Simulation summary

r²SCAN predicts that As at the Se position (AsSe) (site 2 of 4) in Cd5Hg3S4Se4 in R3m, rhombohedral (sublattice concentration 1/12) has a ΔE_sub of 1.41 eV.
DFT-LDA gives Cd substituting for Ru in RuN2 in Pnnm (1 in 8) (remark: doubtful: it includes the strain energy of another functional's geometry) a ΔE_sub of 1.94 eV.
r²SCAN+rVV10 predicts that Cd at the In position (CdIn) (site 4 of 4) in In2BAs3 in P3m1, trigonal (sublattice concentration 1/16) (remark: doubtful) has a ΔE_sub of 0.59 eV.
r²SCAN+D3(BJ) gives Sc at the Zr position (ScZr) in ZrRuI6 in P31m, trigonal (sublattice concentration 1/6) a ΔE_sub of -0.15 eV.
HSE predicts that C substituting for O in RuO2 in Pa-3 (1 in 16) (remark: doubtful: the cell isn't fully relaxed) has a ΔE_sub of 4.51 eV.
r²SCAN predicts that Sb at the Te position (SbTe) (site 1 of 3) in MgCd5Te6 in P-4m2, tetragonal (sublattice concentration 1/12) has a ΔE_sub of 1.78 eV.
GGA-PBEsol gives Sb at the Ge position (SbGe) in La2Rh3Ge in P6_3/mmc, hexagonal (sublattice concentration 1/6) a ΔE_sub of 0.00 eV.
r²SCAN predicts that Zn substituting for Al in Sr3Al2Ge4 in C2/m (1 in 6) has a ΔE_sub of 0.28 eV.
r²SCAN+rVV10 predicts that Na substituting for Li (4-fold site) in K2Li3I5 in C2/m (1 in 9) has a ΔE_sub of 0.09 eV.
GGA-PBEsol gives As at the N position (AsN) (site 2 of 2) in Hf8Al2C3N3 in P-3m1, trigonal (sublattice concentration 1/9) a ΔE_sub of 4.33 eV.
GGA-PBEsol gives Ge at the Mg position (GeMg) in LiNbO3-type magnesium titanate (sublattice concentration 1/8) a ΔE_sub of 4.41 eV.
r²SCAN gives Ga at the Zn position (GaZn) (site 2 of 2) in CdHgZnTe3 in P3m1, trigonal (sublattice concentration 1/8) a ΔE_sub of 0.89 eV.